First-principles data

harmonic transition-state theory on optB88-vdW//rev-vdW-DF2 run on reaction CH* → C* + H* on Si/Ti-terminated C54-TiSi2(131) (axes a < b < c) (remark: the same calculation in rev-vdW-DF2 missed its lab check on barriers; the surface itself rearranges) finished: log10 of the reverse reaction rate per site in s⁻¹ at unit coverages and 300 °C = 5.0
harmonic transition-state theory on RPBE//rev-vdW-DF2 run on AlH(N(CH₃)₂)* → Al(N(CH₃)₂)* + H* on the Al/Ir-terminated IrAl(110) surface finished: log10 of the reverse reaction rate per site in s⁻¹ at unit coverages and 300 °C = 11.0
harmonic transition-state theory on optB88-vdW//rev-vdW-DF2 run on reaction Al(CH3CH(CH2)CH3)* + H* → Al* + CH3CH(CH3)CH3* on Al-terminated RuAl(100) (remark: the same calculation in rev-vdW-DF2 missed its lab check on barriers) finished: log10 of the reverse reaction rate per site in s⁻¹ at unit coverages and 300 °C = -2.1
harmonic transition-state theory on r2SCAN+rVV10//rev-vdW-DF2 run on surface reaction NH₃_ads → NH₂_ads + H_ads on Mo(321) with 9.0 × 10¹⁴ cm⁻² of preadsorbed C, slab area 1.11 × 10⁻¹⁴ cm² per cell (remark: the same calculation in rev-vdW-DF2 missed its lab check on clean surfaces' barriers; the surface itself rearranges; the layer rearranges into a higher form than its reference, and a lower one may exist; the search may have missed a lower arrangement of the layer; may include a further rebuilding of the surface) finished: log10 of the reverse reaction rate per site in s⁻¹ at unit coverages and 300 °C = -1.5
harmonic transition-state theory on rev-vdW-DF2 run on splitting of chemisorbed AlClI into adsorbed AlI and a chlorine adatom on Al-terminated Al₃Ta(110) (remark: this method missed its lab check on barriers; the surface itself rearranges) finished: log10 of the reverse reaction rate per site in s⁻¹ at unit coverages and 300 °C = 12.3
harmonic transition-state theory on RPBE//rev-vdW-DF2 run on the reaction CH3OH* + F* → CH3O* + HF* on W(110) finished: log10 of the reverse reaction rate per site in s⁻¹ at unit coverages and 300 °C = 10.0
harmonic transition-state theory on RPBE//rev-vdW-DF2 run on splitting of chemisorbed SiI₃ into adsorbed SiI₂ and an iodine adatom on Si-terminated TaSi₂(10-12) (remark: the surface itself rearranges) finished: log10 of the reverse reaction rate per site in s⁻¹ at unit coverages and 300 °C = 9.8
harmonic transition-state theory on r2SCAN+rVV10//rev-vdW-DF2 run on reaction Al(EtCp)I2* → Al(EtCp)I* + I* on Al/Co-terminated CoAl(110) (remark: the same calculation in rev-vdW-DF2 missed its lab check on barriers; the barrier may be far too high, as the path may not begin at the reactant's lowest pose; the slab's lower magnetic state isn't used) finished: log10 of the reverse reaction rate per site in s⁻¹ at unit coverages and 300 °C = 4.8, log10 of the reaction probability per incident gas molecule at 300 °C = 0.0
harmonic transition-state theory on rev-vdW-DF2 run on the reaction SiClI2* → SiI2* + Cl* on Si-terminated tetragonal WSi2(112) (remark: this method missed its lab check on barriers; a pose with a barely broken bond is lower; no saddle was found on the path) finished: log10 of the reverse reaction rate per site in s⁻¹ at unit coverages and 300 °C = 7.2
harmonic transition-state theory on RPBE//rev-vdW-DF2 run on reaction Ir(MeCp)(chd)* + O* → Ir(cyclo[CH2CHCHCHCHCH])(MeCp)* + OH* on Ir(211), chd: 1,3-cyclohexadiene (remark: a pose with a barely broken bond is lower; a much lower path may exist) finished: log10 of the reverse reaction rate per site in s⁻¹ at unit coverages and 300 °C = -14.0
harmonic transition-state theory on rev-vdW-DF2 run on the reaction SiH2SiH2* → 2 SiH2* on Si-terminated IrSi(011) (axes b < a < c) (remark: this method missed its lab check on barriers) finished: log10 of the reverse reaction rate per site in s⁻¹ at unit coverages and 300 °C = 0.8
harmonic transition-state theory on RPBE//rev-vdW-DF2 run on reaction Al(iPr-amd)(CH3)2* → Al(iPr-amd)(CH3)* + CH3* on Cu(111), iPr-amd: N,N'-diisopropylacetamidinate finished: log10 of the reverse reaction rate per site in s⁻¹ at unit coverages and 300 °C = 1.7, log10 of the reaction probability per incident gas molecule at 300 °C = -26.1